Simulation summary

A sheet of Sn3GeSe8 (P-3m1) (2 layers) was studied in PBE+D3(BJ), where its ionization potential equals 5.83 eV.
Within PBE+D3, the (11-20) facet of BaGeF6 (#166) (11.2 Å thick film) is found to have an ionization potential of 8.96 eV.